CsCuNa$_2$O$_2$ (No. 139) by r²SCAN → theoretical minimum direct band gap 2.62 eV
Cs$_2$O$_{12}$Pa$_3$Pu (No. 166) by r²SCAN → theoretical minimum direct band gap 1.84 eV, theoretical band gap in the presence of spin-orbit coupling 1.32 eV
Np$_2$Se$_6$Tl$_2$Zr (No. 12) by HSE → theoretical minimum direct band gap 1.63 eV
C$_{14}$H$_9$ClN$_2$O$_2$ (No. 4) by HSE → theoretical minimum direct band gap 3.88 eV, theoretical band gap in the presence of spin-orbit coupling 3.82 eV
Na$_3$NpS$_4$ (No. 13) by HSE → theoretical minimum direct band gap 1.21 eV
Bi$_2$CrMnO$_6$ (No. 1) by HSE → theoretical minimum direct band gap 2.21 eV, theoretical band gap in the presence of spin-orbit coupling 2.03 eV
RbNa2AgF8 (P-1) by HSE → theoretical minimum direct band gap 2.36 eV
Ca$_2$EuO$_6$Ru (No. 7) by HSE → theoretical minimum direct band gap 2.50 eV
FI$_2$Y (No. 71) by HSE → theoretical minimum direct band gap 3.54 eV, theoretical band gap in the presence of spin-orbit coupling 3.20 eV, theoretical direct band gap with SOC 3.44 eV
BaPaPN4 (P21/m) by r²SCAN → theoretical minimum direct band gap 2.32 eV, theoretical band gap in the presence of spin-orbit coupling 2.03 eV
CoNa4O6Te (P2/c) by HSE → theoretical minimum direct band gap 3.44 eV, theoretical band gap in the presence of spin-orbit coupling 3.37 eV
sodium manganese plutonium chloride NaMnPuCl6 (P-31c) by r2SCAN+U → theoretical minimum direct band gap 2.02 eV, theoretical band gap in the presence of spin-orbit coupling 1.88 eV